Relaxed structures from a DFT study of interstitial Ni at the perfect screw dislocation in GaAs (F-43m)

They can include metastable forms and reference structures, such as a clean host or a free molecule. Learned potentials proposed many of the starting structures, and made any amorphous part.

The defect in the dipole's cell (As288Ga288Ni), relaxed in r2SCAN:
577
Lattice="21.2493 -19.6576 2.0034 20.655 19.6576 -2.0062 0 0 16.0337" pbc="T T T"
Ga 30.101 10.242 -0.969
As 27.775 9.464 -0.752
Ga 13.839 6.888 -0.678
As 13.843 9.342 -0.749
As 25.465 6.181 -0.56
Ga 16.157 10.173 -0.598
Ga 23.124 10.261 -0.566
As 16.156 12.627 -0.563
Ga 25.429 13.56 -0.591
As 18.511 6.122 -0.505
Ga 20.821 6.964 -0.486
As 20.811 9.419 -0.529
As 23.114 12.718 -0.506
Ga 18.464 13.472 -0.474
Ga 18.541 3.67 -0.36
As 18.442 15.926 -0.329
Ga 20.74 16.783 -0.297
Ga 40.733 0.399 0.021
As 20.663 19.232 -0.032
Ga 5.789 0.486 0.112
As 25.704 -3.655 0.385
Ga 14.122 -2.954 0.382
Ga 29.982 0.494 0.43
As 5.687 2.925 0.385
Ga 35.958 3.584 0.441
Ga 28.021 -2.808 0.467
Ga 8.003 3.697 0.62
As 11.853 -3.88 0.694
As 33.605 2.815 0.745
As 8.008 6.163 0.733
As 30.403 -6.944 0.836
Ga 11.81 -6.295 0.775
Ga 31.272 6.969 0.925
As 10.335 9.401 0.981
As 31.285 9.425 0.986
As 9.457 -6.962 1.122
Ga 10.329 6.94 1.062
Ga 32.71 -6.137 1.186
As 28.932 6.251 1.227
Ga 12.665 10.176 1.204
As 32.705 -3.642 1.28
As 12.727 2.784 1.33
Ga 28.943 3.826 1.327
Ga 26.615 10.282 1.294
As 15.018 6.089 1.372
As 17.326 9.375 1.424
As 24.296 9.455 1.422
As 26.615 12.744 1.364
Ga 14.983 13.443 1.426
Ga 7.04 -2.764 1.528
Ga 15.031 3.632 1.52
As 21.991 6.155 1.526
Ga 17.333 6.919 1.475
Ga 24.302 6.999 1.452
Ga 19.638 10.215 1.475
As 19.627 12.67 1.524
Ga 21.936 13.514 1.522
As 4.74 -3.638 1.585
Ga 35.049 -2.929 1.579
As 26.653 2.907 1.592
As 10.712 -0.566 1.66
As 19.711 2.849 1.681
Ga 22.013 3.699 1.667
As 21.901 15.967 1.679
As 34.932 -0.483 1.917
Ga 12.946 0.369 1.918
Ga 26.594 0.44 1.912
As 17.502 -0.454 2.022
As 24.33 -0.399 1.989
Ga 2.284 0.439 2.003
Ga 19.795 0.402 1.968
Ga 37.247 0.372 2.012
As 6.958 -0.33 2.095
As 20.004 -16.809 2.296
Ga 22.307 -15.953 2.308
As 22.196 -3.694 2.287
Ga 17.571 -2.904 2.274
Ga 24.498 -2.839 2.324
As 22.281 -13.499 2.446
As 19.92 -6.991 2.442
Ga 22.23 -6.146 2.445
As 15.269 -3.751 2.404
As 37.164 2.811 2.395
Ga 4.533 3.732 2.407
Ga 17.613 -12.751 2.496
Ga 24.593 -12.661 2.518
As 17.615 -10.29 2.545
As 24.592 -10.203 2.547
Ga 19.929 -9.448 2.493
Ga 15.279 -6.204 2.54
As 15.295 -13.598 2.6
As 26.91 -6.903 2.605
As 29.266 -3.623 2.61
Ga 10.611 -2.911 2.613
Ga 26.905 -9.359 2.679
As 9.176 3.014 2.722
Ga 12.964 -9.472 2.764
As 12.968 -7.023 2.776
Ga 29.241 -6.094 2.783
Ga 32.441 3.736 2.795
As 32.453 6.175 2.883
Ga 30 0.606 3.006
Ga 30.107 10.259 3.047
Ga 9.076 0.609 3.067
As 11.523 6.107 3.135
As 33.918 -7.028 3.188
Ga 8.287 -6.094 3.191
Ga 11.525 3.641 3.229
Ga 31.563 -2.907 3.348
As 30.12 3.02 3.284
Ga 13.841 6.916 3.333
Ga 27.774 7.02 3.282
As 13.832 9.377 3.26
As 27.779 9.474 3.275
As 8.314 -3.624 3.363
Ga 16.153 10.185 3.41
Ga 23.122 10.253 3.443
As 16.147 12.641 3.443
Ga 25.427 13.55 3.409
As 18.505 6.109 3.503
As 25.462 6.191 3.453
Ga 20.816 6.955 3.52
As 20.809 9.411 3.478
As 23.114 12.708 3.499
Ga 18.458 13.48 3.535
As 36.227 -3.761 3.566
Ga 3.545 -2.832 3.648
As 16.218 2.809 3.584
Ga 18.53 3.654 3.65
Ga 25.478 3.736 3.575
Ga 38.527 -2.909 3.694
As 23.178 2.889 3.693
As 18.431 15.935 3.683
Ga 20.731 16.79 3.717
As 27.877 -0.338 3.906
As 38.47 -0.458 3.954
As 3.388 -0.393 3.99
As 20.951 -0.425 3.998
Ga 16.264 0.371 3.966
Ga 23.225 0.44 3.971
Ga 33.888 0.399 4.043
Ga 40.757 0.402 4.004
As 20.644 19.239 3.995
As 13.936 -0.482 4.069
Ga 5.654 0.441 4.075
As 23.479 -16.77 4.288
Ga 18.821 -15.999 4.331
As 18.736 -3.727 4.293
Ga 21.036 -2.874 4.262
As 31.67 -0.573 4.332
Ga 18.761 -6.18 4.44
As 25.688 -3.641 4.392
Ga 14.078 -2.926 4.389
As 5.709 2.909 4.394
As 18.797 -13.543 4.476
As 25.76 -13.472 4.528
Ga 21.11 -12.698 4.458
As 21.102 -10.242 4.499
Ga 23.417 -9.4 4.534
As 16.452 -7.019 4.53
As 23.409 -6.943 4.475
Ga 27.991 -2.775 4.453
Ga 35.975 3.637 4.463
Ga 16.457 -9.472 4.566
Ga 25.723 -6.1 4.564
Ga 14.139 -12.752 4.653
Ga 28.074 -12.654 4.699
As 14.145 -10.301 4.718
As 28.075 -10.201 4.705
As 11.744 -3.659 4.68
As 33.664 2.81 4.654
Ga 7.997 3.834 4.68
As 30.412 -6.968 4.848
Ga 11.758 -6.143 4.776
As 7.987 6.255 4.756
Ga 30.402 -9.423 4.933
Ga 31.263 6.981 4.941
As 10.339 9.411 4.99
As 31.278 9.432 5.004
As 9.448 -6.937 5.14
Ga 10.333 6.953 5.068
Ga 32.764 -6.297 5.19
As 28.95 6.179 5.248
Ga 12.667 10.178 5.246
As 32.807 -3.881 5.263
Ga 26.601 10.295 5.304
As 12.72 2.734 5.368
Ga 28.936 3.713 5.365
As 15.012 6.071 5.376
As 17.325 9.369 5.425
As 24.29 9.451 5.434
As 26.599 12.746 5.378
Ga 14.982 13.445 5.443
Ga 7.061 -2.807 5.502
Ga 15.028 3.607 5.536
As 21.984 6.157 5.536
Ga 17.329 6.911 5.482
Ga 24.294 6.995 5.465
Ga 19.639 10.213 5.481
As 19.632 12.671 5.527
Ga 21.943 13.518 5.527
As 4.747 -3.654 5.584
Ga 35.074 -2.947 5.578
As 26.628 2.925 5.598
Ga 9.041 0.557 5.673
As 19.708 2.849 5.688
Ga 22.01 3.703 5.675
As 21.915 15.974 5.679
As 35.135 -0.494 5.916
Ga 19.776 0.4 5.949
Ga 26.71 0.484 5.878
As 17.495 -0.461 5.972
As 6.832 -0.386 6.025
As 24.415 -0.382 5.991
Ga 37.38 0.379 6.015
Ga 12.851 0.329 6.133
Ga 2.282 0.439 6.05
As 20.007 -16.809 6.296
Ga 22.309 -15.959 6.311
As 22.205 -3.684 6.303
Ga 17.561 -2.909 6.269
Ga 24.507 -2.825 6.341
As 15.262 -3.759 6.385
As 37.195 2.813 6.388
Ga 4.531 3.731 6.388
As 22.285 -13.504 6.451
Ga 17.628 -12.733 6.506
Ga 24.596 -12.663 6.526
Ga 19.935 -9.438 6.505
As 19.926 -6.982 6.456
Ga 15.277 -6.212 6.535
Ga 22.237 -6.139 6.457
As 15.313 -13.563 6.617
As 17.622 -10.276 6.558
As 24.587 -10.209 6.554
As 26.898 -6.93 6.606
As 29.223 -3.657 6.586
Ga 12.958 -9.474 6.74
Ga 26.906 -9.387 6.68
As 12.958 -7.021 6.724
As 9.169 2.87 6.654
Ga 29.219 -6.114 6.779
Ga 10.61 -3.012 6.828
Ga 32.43 3.65 6.794
As 31.652 -0.592 6.916
As 32.453 6.116 6.863
As 10.696 -0.587 7.084
As 11.507 6.1 7.138
Ga 30.099 10.252 7.061
Ga 8.266 -6.101 7.214
Ga 31.564 -3.02 7.15
Ga 11.479 3.639 7.205
As 33.916 -7.029 7.256
As 30.117 2.883 7.332
Ga 13.839 6.885 7.338
Ga 27.765 7.028 7.26
As 13.844 9.338 7.266
As 27.771 9.475 7.27
As 8.271 -3.645 7.404
Ga 16.158 10.17 7.414
As 16.158 12.624 7.443
Ga 25.429 13.561 7.427
As 18.511 6.122 7.513
As 25.461 6.185 7.461
Ga 20.82 6.964 7.532
As 20.81 9.419 7.488
Ga 23.123 10.262 7.452
As 23.114 12.719 7.511
Ga 18.465 13.472 7.54
As 36.218 -3.757 7.591
Ga 3.563 -2.825 7.649
As 16.241 2.816 7.602
Ga 25.478 3.73 7.612
Ga 38.517 -2.91 7.713
As 23.173 2.888 7.701
Ga 18.54 3.67 7.659
As 18.444 15.926 7.684
Ga 20.742 16.783 7.718
Ga 33.808 0.328 7.854
Ga 23.219 0.438 7.949
As 38.455 -0.462 8.012
As 3.489 -0.381 8.004
As 20.926 -0.42 7.995
As 27.772 -0.392 7.956
Ga 16.428 0.38 7.973
Ga 40.735 0.402 8.039
As 20.665 19.232 7.983
As 14.187 -0.503 8.058
Ga 5.79 0.485 8.129
As 23.475 -16.767 8.299
Ga 18.838 -15.988 8.338
As 18.721 -3.721 8.299
Ga 21.023 -2.869 8.268
Ga 29.976 0.565 8.288
Ga 18.751 -6.176 8.449
As 25.694 -3.659 8.401
Ga 14.123 -2.953 8.4
As 5.686 2.924 8.402
Ga 35.979 3.61 8.447
As 18.807 -13.536 8.483
As 25.762 -13.472 8.539
Ga 21.117 -12.696 8.464
As 21.106 -10.242 8.507
Ga 23.419 -9.403 8.544
As 16.439 -7.013 8.54
As 23.409 -6.949 8.484
Ga 28.006 -2.812 8.481
Ga 16.445 -9.47 8.576
Ga 25.723 -6.113 8.57
As 33.673 2.735 8.624
Ga 8.002 3.696 8.637
Ga 14.126 -12.743 8.66
Ga 28.07 -12.633 8.743
As 14.123 -10.28 8.726
As 28.075 -10.184 8.73
As 11.853 -3.878 8.712
Ga 11.81 -6.292 8.794
As 8.007 6.161 8.75
Ga 30.408 -9.416 8.945
As 30.403 -6.953 8.851
Ga 31.284 6.961 8.933
As 10.334 9.397 8.998
As 31.288 9.42 9.007
As 9.456 -6.954 9.146
Ga 10.328 6.937 9.079
Ga 32.715 -6.164 9.203
As 28.939 6.26 9.239
Ga 12.666 10.166 9.222
As 32.708 -3.685 9.28
As 12.726 2.785 9.348
Ga 28.953 3.838 9.314
Ga 26.612 10.285 9.316
As 15.017 6.09 9.391
As 17.324 9.376 9.44
As 24.294 9.457 9.442
As 26.614 12.747 9.385
Ga 14.986 13.429 9.432
Ga 7.04 -2.763 9.546
Ga 15.03 3.633 9.538
As 21.989 6.156 9.545
Ga 17.332 6.92 9.493
Ga 24.3 7.001 9.472
Ga 19.637 10.216 9.492
As 19.626 12.67 9.541
Ga 21.935 13.514 9.54
As 4.74 -3.637 9.603
Ga 35.035 -2.929 9.586
As 26.666 2.908 9.601
As 10.712 -0.565 9.677
As 19.711 2.85 9.701
Ga 22.013 3.7 9.689
As 21.9 15.967 9.696
As 34.898 -0.484 9.913
Ga 12.946 0.37 9.935
Ga 26.608 0.437 9.916
As 17.503 -0.453 10.043
As 24.339 -0.397 10.002
Ga 2.285 0.439 10.02
Ga 19.796 0.403 9.992
Ga 37.223 0.371 10.014
As 6.958 -0.329 10.113
As 20.012 -16.806 10.307
Ga 22.313 -15.952 10.323
As 22.197 -3.692 10.305
Ga 17.571 -2.904 10.293
Ga 24.499 -2.837 10.343
As 15.27 -3.751 10.421
As 37.181 2.812 10.394
Ga 4.531 3.731 10.425
As 22.283 -13.499 10.462
Ga 17.623 -12.743 10.511
Ga 24.594 -12.662 10.534
Ga 19.932 -9.444 10.51
As 19.921 -6.988 10.459
Ga 22.231 -6.144 10.462
As 15.307 -13.583 10.611
As 17.618 -10.285 10.562
As 24.59 -10.205 10.564
As 26.906 -6.909 10.62
Ga 15.28 -6.204 10.558
As 29.258 -3.638 10.616
Ga 10.611 -2.909 10.631
Ga 26.903 -9.364 10.695
As 9.174 3.014 10.739
Ga 12.964 -9.473 10.781
As 12.968 -7.024 10.793
Ga 29.236 -6.105 10.796
Ga 32.49 3.639 10.763
Ga 30.02 0.605 10.858
As 32.477 6.106 10.861
Ga 9.076 0.61 11.085
Ga 30.108 10.258 11.06
As 33.92 -7.043 11.206
Ga 8.285 -6.088 11.211
Ga 11.523 3.641 11.247
As 11.522 6.108 11.153
Ga 31.564 -2.938 11.321
As 30.145 3 11.257
Ga 27.779 7.013 11.298
As 13.831 9.376 11.281
As 27.782 9.469 11.291
As 8.313 -3.62 11.383
Ga 13.84 6.916 11.352
Ga 16.153 10.185 11.426
Ga 25.425 13.551 11.428
As 18.503 6.111 11.521
As 25.466 6.189 11.468
Ga 20.814 6.957 11.538
As 20.807 9.412 11.495
Ga 23.12 10.254 11.461
As 16.145 12.64 11.459
As 23.112 12.709 11.517
As 36.235 -3.779 11.556
As 16.218 2.81 11.602
Ga 25.493 3.734 11.59
Ga 18.456 13.48 11.551
Ga 38.528 -2.911 11.705
Ga 3.545 -2.832 11.666
As 23.19 2.889 11.71
Ga 18.529 3.656 11.668
As 18.428 15.935 11.698
Ga 20.729 16.79 11.733
As 27.922 -0.332 11.891
As 38.462 -0.458 11.955
As 3.387 -0.393 12.007
As 20.965 -0.423 12.018
Ga 16.264 0.372 11.985
Ga 23.244 0.44 11.991
Ga 40.752 0.402 12.015
As 20.639 19.239 12.008
As 13.936 -0.482 12.086
Ga 5.653 0.442 12.092
Ga 33.886 0.363 12.062
As 31.65 -0.598 12.208
As 23.478 -16.77 12.306
Ga 18.833 -15.999 12.342
As 18.739 -3.726 12.311
Ga 21.039 -2.872 12.281
As 25.699 -3.637 12.407
Ga 14.078 -2.925 12.407
As 5.708 2.909 12.412
As 18.801 -13.542 12.492
As 25.758 -13.474 12.546
Ga 21.112 -12.697 12.475
As 21.104 -10.24 12.516
As 16.453 -7.02 12.547
As 23.411 -6.941 12.491
Ga 18.762 -6.18 12.458
Ga 28.005 -2.768 12.462
Ga 36.001 3.631 12.457
Ga 16.457 -9.475 12.584
Ga 23.419 -9.399 12.551
Ga 25.726 -6.097 12.58
Ga 14.145 -12.76 12.664
Ga 28.072 -12.655 12.716
As 14.145 -10.308 12.733
As 28.073 -10.204 12.722
As 11.744 -3.659 12.697
As 33.707 2.788 12.657
Ga 7.996 3.834 12.698
Ga 11.758 -6.143 12.793
As 7.986 6.256 12.774
Ga 30.399 -9.426 12.95
As 30.406 -6.973 12.865
Ga 31.274 6.953 12.92
As 10.337 9.412 13.009
As 31.285 9.412 13.005
Ga 10.332 6.955 13.086
As 9.448 -6.937 13.157
Ga 32.759 -6.306 13.203
As 32.804 -3.892 13.26
As 28.963 6.157 13.256
Ga 12.663 10.183 13.266
Ga 26.602 10.29 13.319
As 12.72 2.734 13.385
Ga 28.983 3.686 13.351
As 15.012 6.072 13.395
As 17.324 9.372 13.444
As 24.291 9.45 13.449
As 26.599 12.743 13.395
Ga 7.059 -2.805 13.52
Ga 17.327 6.914 13.5
Ga 24.296 6.993 13.479
Ga 19.637 10.215 13.498
As 19.63 12.672 13.544
Ga 14.983 13.436 13.465
Ga 21.941 13.519 13.544
As 4.746 -3.653 13.603
Ga 35.087 -3.009 13.572
As 26.656 2.932 13.611
Ga 15.028 3.608 13.553
As 21.985 6.156 13.551
Ga 9.04 0.557 13.69
As 19.711 2.85 13.704
Ga 22.015 3.703 13.689
As 21.913 15.975 13.697
As 35.154 -0.576 13.895
Ga 26.761 0.494 13.875
As 17.499 -0.461 13.988
As 6.831 -0.385 14.043
As 24.454 -0.376 14.008
Ga 19.781 0.401 13.964
Ga 37.378 0.358 14.025
Ga 12.85 0.329 14.15
Ga 2.278 0.439 14.066
As 20 -16.81 14.317
Ga 22.304 -15.961 14.33
As 22.215 -3.68 14.32
Ga 17.562 -2.908 14.286
As 15.262 -3.76 14.401
Ga 24.519 -2.821 14.357
As 37.176 2.793 14.407
Ga 4.529 3.731 14.406
As 22.282 -13.506 14.469
Ga 17.63 -12.733 14.522
Ga 24.594 -12.664 14.544
Ga 19.937 -9.437 14.522
As 19.929 -6.98 14.473
Ga 22.241 -6.136 14.474
As 15.319 -13.568 14.631
As 17.624 -10.276 14.576
As 24.586 -10.21 14.571
As 26.897 -6.931 14.623
Ga 15.277 -6.213 14.552
As 29.234 -3.657 14.603
Ga 26.904 -9.387 14.697
As 12.959 -7.024 14.739
As 31.528 -0.611 14.743
As 9.17 2.87 14.671
Ga 12.96 -9.479 14.753
Ga 29.216 -6.112 14.796
Ga 10.609 -3.013 14.844
Ga 32.5 3.717 14.798
As 32.459 6.152 14.872
As 10.695 -0.588 15.101
Ga 8.265 -6.101 15.229
Ga 31.586 -3.019 15.154
Ga 11.479 3.639 15.222
As 11.507 6.101 15.155
As 33.911 -7.022 15.277
Ga 27.773 7.015 15.27
As 8.27 -3.646 15.421
As 30.12 2.913 15.372
As 36.218 -3.771 15.611
As 16.242 2.815 15.617
Ga 25.486 3.727 15.623
Ga 38.515 -2.916 15.731
Ga 3.561 -2.824 15.667
Ni 32.021 1.452 15.657
As 23.179 2.888 15.713
Ga 33.885 0.164 15.848
As 38.454 -0.467 16.029
As 3.486 -0.38 16.02
As 20.936 -0.419 16.007
As 27.781 -0.379 15.998
Ga 16.427 0.38 15.987
Ga 23.232 0.437 15.959
As 14.186 -0.504 16.073
As 23.472 -16.767 16.318
As 18.724 -3.719 16.315
Ga 21.027 -2.868 16.283
Ga 18.824 -15.998 16.363
As 18.8 -13.544 16.502
Ga 21.112 -12.7 16.483
As 21.105 -10.245 16.524
As 23.41 -6.948 16.502
Ga 18.753 -6.174 16.465
As 25.762 -13.471 16.557
Ga 16.449 -9.467 16.593
Ga 23.418 -9.403 16.561
As 16.441 -7.011 16.556
Ga 25.725 -6.11 16.588
Ga 14.141 -12.738 16.676
As 14.127 -10.276 16.742
As 28.076 -10.18 16.747
Ga 28.07 -12.63 16.76
Ga 30.409 -9.409 16.963
